Calculated properties

Fe1 Rh1 Ru1 Ti1 [F-43m] by r2SCAN meta-GGA → shortest Fe–Ru bond length 2.62 Å, shortest Ti–Rh bond length 2.62 Å, shortest Ti–Ru bond length 2.62 Å
Ag2 Au8 Pd1 [C2/m] by r2SCAN meta-GGA → imaginary dielectric function ε_2 (interband only) at 3 eV 7.8, imaginary dielectric function ε_2 (interband only) at 5 eV 4.9
Ce1 La3 Rb4 S8 [R-3m] by r2SCAN+rVV10 → energy separation to the next valence band of the same spin 2.01 eV, absolute energy difference between the majority- and minority-spin VBMs 2.00 eV
Ca2 Cl1 N1 [R-3m] by r2SCAN meta-GGA → average atomic basin volume of calcium from Bader analysis 13.1 Å^3, average atomic basin volume of nitrogen from Bader analysis 21.0 Å^3, average atomic basin volume of chlorine from Bader analysis 28.6 Å^3
Mg1 Pd1 Zn6 [C2/m] by r2SCAN meta-GGA → unscreened Drude ħω_p 6.80 eV, lowest bare plasma energy over all polarisations 5.64 eV, first (lowest) plasmon energy 12.85 eV, localized surface plasmon resonance quality factor −ε_1/ε_2 at 633 nm 0.48, solar absorptance of an opaque sample 26 %, VLT (10 nm film) 15 %
Br1 Cl2 I1 Mn2 [R3m] by r2SCAN+U+rVV10 → I local moment -0.08 μ_B, Br local moment 0.07 μ_B
Au1 Ca1 Ga1 Mg1 [Amm2] by r2SCAN meta-GGA → shortest Mg–Au bond length 2.68 Å, shortest Au–Ga bond length 2.73 Å, shortest Ca–Au bond length 2.91 Å
Gd1 O3 V1 [Pnma] by r2SCAN+U shifted to the HSE06 gap → index of refraction along a at a wavelength of 589 nm 2.36, refractive index along the b axis at 589 nm 2.27, refractive index for 589 nm light polarised parallel to the c-axis 2.40
Cl1 Gd1 H2 O2 [P21/m] by r2SCAN meta-GGA → E(next same-spin CB) − E(lowest CB) 0.00 eV, effective mass (holes) 2.2 m0, DOS effective mass m*_DOS (holes) 3.2 m0, valence band effective density of states N_v at room temperature 1.5e+20 cm⁻³, energy separation to the next valence band of the same spin 0.00 eV
Fe1 Sc3 Zr1 [Pnma] by r2SCAN meta-GGA → average local spin moment of iron inside atom-centered spheres 1.19 μ_B
Ge1 Mn1 Ta1 [P-62m] by r2SCAN meta-GGA → total magnetic moment per atom 0.27 μB/atom
Mg2Pd2Pt3 [C2/m] by r2SCAN meta-GGA → mean atoms-in-molecules (AIM) charge on Mg 1.62 e, mean atoms-in-molecules (AIM) charge on Pd -0.46 e, mean atoms-in-molecules (AIM) charge on Pt -0.78 e
Cu2 Pd7 [P-31m] by r2SCAN meta-GGA → real part of the dielectric function at 633 nm -14, imaginary part of the dielectric function at 633 nm 18
Ag4 Si2 Sr1 [Cmmm] by r2SCAN meta-GGA → B_0 82 GPa
Cl5 Cs2 F1 Tc1 [I4mm] by r2SCAN+rVV10 → effective mass of electrons 41.00 m0
Fe1 Nb1 Te4 [Pmn21] by r2SCAN+rVV10 → calculated E_g 0.00 eV
Ca1 Ir2 Nb1 Ti1 [I-4m2] by r2SCAN meta-GGA → Ti NQCC (absolute value) 28.8 MHz, max. NQR freq. (Ti) 6.17 MHz, principal EFG component V_zz at the Nb site 8.80 ×10²¹ V/m², EFG asymmetry parameter η at the Nb site 0.00, Nb NQCC (absolute value) 68.1 MHz, max. NQR freq. (Nb) 11.3 MHz
Co4 Pd1 Se8 [F-43m] by r2SCAN meta-GGA → B_0 75 GPa
SrZn(CO3)2 [R-3] by r2SCAN meta-GGA → stiffness matrix element C11 183 GPa, stiffness matrix element C12 89.1 GPa, stiffness matrix element C13 66.9 GPa, stiffness matrix element C33 101 GPa, stiffness matrix element C44 31.6 GPa, stiffness matrix element C14 14.9 GPa
Gd4 Mo4 O11 [Pbam] by r2SCAN+U → stiffness matrix element C11 246 GPa, stiffness matrix element C12 80.7 GPa, stiffness matrix element C13 79.1 GPa, stiffness matrix element C22 234 GPa, stiffness matrix element C23 78.9 GPa, stiffness matrix element C33 234 GPa
Au2 Cl8 Eu1 [I422] by r2SCAN+rVV10 → density of states at the Fermi level 0.55 per eV per atom
Sr2SiS8O28 [P21/c] by r2SCAN meta-GGA → B/G ratio 1.60, longitudinal acoustic velocity 4.01 km/s, transverse elastic wave velocity v_t 2.34 km/s, mean sound velocity v_m 2.60 km/s, Debye temperature θ_D 319 K, amorphous limit of the lattice thermal conductivity 0.82 W m⁻¹ K⁻¹
Cl8 Co2 K3 Na1 [P-3m1] by r2SCAN+U+rVV10 → conduction-band effective mass parallel to the ab plane 38 m0, m_e*[001] 16 m0
Si1 Ta2 Te4 [P21/c] by r2SCAN+rVV10 → rigidity modulus 28.6 GPa, Young's modulus 69.8 GPa, ν 0.22, D_calc 8.30 g/cm^3, inverse volume compressibility 30.8 GPa, A_U 5.8
Pd4 Y11 Zn9 [Cmmm] by r2SCAN meta-GGA → yttrium 4d density of states at the Fermi energy per eV per yttrium atom 1.00, palladium 4d density of states at the Fermi energy per eV per palladium atom 0.11, zinc 3d density of states at the Fermi energy per eV per zinc atom 0.013
norbergite-type Fe3BO6 by r2SCAN+U → rigidity modulus 94.1 GPa, Young's modulus 244 GPa, ν 0.29, D_calc 4.74 g/cm^3, inverse volume compressibility 197 GPa, A_U 0.04
C8H12HgN2S2 [C2/c] by r2SCAN meta-GGA → r2SCAN band gap before spin-orbit correction 2.49 eV
Mn3Fe3Si2 [R3m] by r2SCAN meta-GGA → nearest-neighbour spacing d(Fe–Fe) 2.45 Å, shortest Fe–Si bond length 2.46 Å, shortest Mn–Fe bond length 2.46 Å, shortest Mn–Si bond length 2.47 Å
Ni4 Sb1 Zn1 [C2/m] by r2SCAN meta-GGA → reflectivity at 450 nm 40 %, reflectivity at 550 nm 50 %, reflectivity at 633 nm 57 %, reflectivity at 650 nm 58 %
Br1 Cl1 O2 Sb2 [P4mm] by r2SCAN+rVV10 → heat of formation -1.21 eV per atom
Hf4MnCuP2 [Pm] by r2SCAN meta-GGA → total magnetic moment per atom 0.30 μB/atom
C1 Hf2 P1 [R-3m] by r2SCAN meta-GGA → shortest Hf–C bond length 2.35 Å, shortest Hf–P bond length 2.61 Å